## rhombohedral BiCa2I in R-3m
PBEsol results
c13: 16.46 GPa
c33: 36.87 GPa
c44: 14.84 GPa
Poisson's ratio (Hill): 0.263
longitudinal sound velocity vl (polycrystalline): 3.026 km/s
vt (polycrystal): 1.717 km/s

## tetragonal Al4InPt5 in P4/mmm
HSE06 results
density of states within about 0.2 eV of the Fermi energy: 0.218 states/eV per atom